First-principles data

In3AlO6 (space group R3, no. 146), [11-20]–[0001] shear strain: +3%
functional: SevenNet-0 (machine-learned potential)
energy relative to the unstrained cell: 2.024 meV/atom
shear stress: 1.795 GPa

RbBiF4 (space group R-3m, no. 166)
functional: HSE06@PBE
theoretical band gap: 6.14 eV

GaB2PAs2 (space group P3m1, no. 156)
functional: DFT (r2SCAN)
hole mass (harmonic mean over directions): 0.242 m_e

Mg2TiGeO6 (space group R3, no. 146), (0001) biaxial strain, ε = +1.2%
functional: RPBE
energy relative to the unstrained cell: 3.302 meV/atom
mean in-plane stress, positive in tension: 4.230 GPa

Ni2MnSi (space group Fm-3m, no. 225)
functional: revPBE
bulk modulus: 174 GPa

Al2Zr2O7 (space group C2/m, no. 12), at a pressure of 4 GPa
functional: DFT-LDA
electron effective mass: 1.34 m_e

NbTi3O8 (space group Pmm2, no. 25), (010) biaxial strain, ε = +1.2%
functional: DFT (PBE)
volume: 18.0 Å³/atom

HfTi2SiO8 (space group Pmmm, no. 47), at a pressure of 5 GPa
functional: DFT (r2SCAN)
volume: 10.2 Å³/atom

tetragonal barium titanate, -3.6% equibiaxial strain in (001), other strain components zero
functional: RPBE
energy relative to the unstrained cell: 41.89 meV/atom
mean in-plane stress, positive in tension: -14.81 GPa

CdSnGe2O7 (space group C2, no. 5), (001) biaxial strain, ε = -2.4%
functional: r2SCAN+rVV10
electron effective mass: 0.27 m_e

cristobalite-type boron phosphate (space group I-4, no. 82), in the unit cell of BAsO4
functional: DFT (PBEsol)
static dielectric constant: 4.9

KPt2S3 (space group R-3m, no. 166)
functional: LDA (VWN)
theoretical smallest direct gap: 1.132 eV

Na4Br3Cl (space group Pm-3m)
functional: BLYP
volume: 27.9 Å³/atom

GaAl3N4 (space group Pm, no. 6), (001) biaxial strain, ε = +0.75%
functional: DFT (PBEsol)
lattice constant a: 5.081 Å
lattice constant b: 3.153 Å
lattice constant c: 5.392 Å
density: 3.973 g/cm³
mean distance to the nearest neighbour: 1.901 Å
shortest distance from Ga to its first shell of neighbours: 1.940 Å

CaMnC2O6 (space group R-3, no. 148), in the unit cell of CaMgC2O6
functional: B3LYP
theoretical band gap: 4.94 eV

RuNi3GeSi3 (space group Pm, no. 6)
functional: DFT (r2SCAN)
density of states within about 0.2 eV of the Fermi level: 0.209 states/eV per atom